formula, symmetry, system, theory, average volume per atom [Å³/atom]
CaRh2GaSi, I4mm, at 15 GPa, OFR2, 15